With r²SCAN+D3(BJ), we obtain for NaCd<sub>4</sub>As<sub>3</sub> (space group R-3m) a DOS within ~0.2 eV of E<sub>F</sub> of 0.023 states/eV per atom.
With DFT (PBEsol), we obtain for Hf<sub>2</sub>FeCu (110) (space group P4/mmm) (film thickness 6.6 Å) (remark: doubtful) a DOS within ~0.2 eV of E<sub>F</sub> of 0.828 states/eV per atom.
Calculations on rock-salt ScSe (space group Fm-3m) with hybrid DFT (HSE06) yield a DOS within ~0.2 eV of E<sub>F</sub> of 0.491 states/eV per atom and an average Fermi velocity of 8.244 10⁵ m/s.
Calculations on IrPt (space group R-3m) with optB88-vdW yield a DOS within ~0.2 eV of E<sub>F</sub> of 1.284 states/eV per atom and an average Fermi velocity of 4.504 10⁵ m/s.
With DFT (PBEsol), we obtain for Ca<sub>5</sub>Ag (110) (space group P4/mmm) (film thickness 8.0 Å) a DOS within ~0.2 eV of E<sub>F</sub> of 1.139 states/eV per atom.
Calculations on the (010) surface of Sc4HfN5 (space group Immm) (6.7 Å film) with DFT (r2SCAN) yield a DOS within ~0.2 eV of E<sub>F</sub> of 0.170 states/eV per atom.
With r²SCAN+SOC, we obtain for TiNb (110) (space group P4/mmm) (film thickness 12.1 Å) a DOS within ~0.2 eV of E<sub>F</sub> of 1.470 states/eV per atom.
With hybrid DFT (HSE06), we obtain for MgSc<sub>6</sub>Ir<sub>5</sub> (001) (space group Immm) (film thickness 6.9 Å) a DOS within ~0.2 eV of E<sub>F</sub> of 0.595 states/eV per atom.
Calculations on a film with its surfaces parallel to the (10-10) planes of Hf<sub>6</sub>ZnSn<sub>2</sub> (thickness t ≈ 13 Å (ordered-cell indices), Pb substitution at the outermost Sn sites) with DFT (PBEsol) (remark: doubtful: the average over energy may be far from the value at the Fermi level itself, and can even change the other way) yield a DOS within ~0.2 eV of E<sub>F</sub> of 1.056 states/eV per atom.
With hybrid DFT (HSE06), we obtain for Heusler ZrNi<sub>2</sub>Ga (110) (film thickness 4.3 Å) a DOS within ~0.2 eV of E<sub>F</sub> of 0.815 states/eV per atom.
Calculations on Ti<sub>3</sub>Mo<sub>3</sub>Ge<sub>2</sub>Si (space group P-62m) with DFT (r2SCAN) yield a DOS within ~0.2 eV of E<sub>F</sub> of 0.761 states/eV per atom.
With hybrid DFT (HSE06), we obtain for TiV<sub>2</sub>Mo (110) (space group F-43m) (film thickness 8.6 Å) a DOS within ~0.2 eV of E<sub>F</sub> of 0.994 states/eV per atom.
With DFT (r2SCAN), we obtain for SrCuIn<sub>3</sub> (100) (space group I4mm) (film thickness 6.7 Å) a DOS within ~0.2 eV of E<sub>F</sub> of 0.527 states/eV per atom.
With DFT (PBEsol), we obtain for Y<sub>2</sub>Ni<sub>2</sub>Se (10-11) (space group R-3m) (film thickness 13.4 Å) a DOS within ~0.2 eV of E<sub>F</sub> of 0.826 states/eV per atom and a highest spin magnetic moment among all atomic sites of 0.010 Bohr magnetons.
Calculations on CeCuOS (space group P4/nmm) with vdW-DF2 yield a DOS within ~0.2 eV of E<sub>F</sub> of 1.234 states/eV per atom, a spin polarisation near the Fermi level of 97.74 % and a highest spin magnetic moment among all atomic sites of 0.908 Bohr magnetons.
With HISS, we obtain for Rh<sub>4</sub>Co (110) (space group I4/m) (film thickness 4.2 Å) a DOS within ~0.2 eV of E<sub>F</sub> of 0.269 states/eV per atom, a spin polarisation near the Fermi level of -13.81 % and a highest spin magnetic moment among all atomic sites of 2.519 Bohr magnetons.